Simulation summary

the Lu(11-20) surface (P6₃/mmc) (8.8 Å slab) was studied in DFT-PBEsol, where its density of states within about 0.2 eV of the Fermi level equals 1.882 states/eV per atom.
the AlAs₂Ga₂P(11-20) surface (P3m1) (4.0 Å slab) was studied in PBE0@PBE, where its calculated band gap equals 3.23 eV.
Within DFT-PBEsol, a N substitutional on B (N_B) in BFe₂ (I4/mcm) (substitution level 1/8) is found to have a density of states within about 0.4 eV of the Fermi level of 0.855 states/eV per atom, a spin polarisation near the Fermi level of -12.49 %, a net spin moment of the cell of 27.59 μB and a largest spin moment on one atom of 1.796 μB.
Within DFT-PBE, ThCr2Si2-type As₂BaRu₂ (I4/mmm) is found to have a density of states within about 0.4 eV of the Fermi level of 0.415 states/eV per atom.